Simulation summary

compound; space group; functional; minimum matching area on 4H-SiC(0001) within 2% lattice mismatch [Å²]; ε_misfit on 4H-SiC(0001) (best simple lattice match) [%]
BaY2F8; C2/m; r2SCAN; 189; 11.8
Ba2MgAsP; Cmc21; r2SCAN; 74; 23.5
ZnBe2S3; Fdd2; r2SCAN; 180; 13.9
Ca2AlTaO6; P21/c; r2SCAN; 49; 13.5